First-principles data

compound	case	theory	remark	Arrhenius activation energy of molecular desorption (250 °C) [eV]
AlN(0001), with NH2 on three in four of the top Al atoms and NH3 on the rest, carrying the product of N-H* + MoOCl4 → N-MoOCl3* + HCl	H2 adsorbed, 1.00 nm² cell	transition-state theory on rev-vdW-DF2//r2SCAN+rVV10	not checked against measurements; the polar slab has an unscreened field; the precursor's own reaction is doubtful	0.02